Simulation summary

r2SCAN+rVV10 gives Pr-doped monoclinic ZrO2 (P21/c) with Pr on 6.25% of cation sites and charge-compensating vacancies on 1.56% of O sites (fully relaxed, single Zr30Pr2O63 SQS) a mean net Bader charge of Pr of 2.21 e, a mean net Bader charge of Zr of 2.68 e and a mean net Bader charge of O of -1.35 e.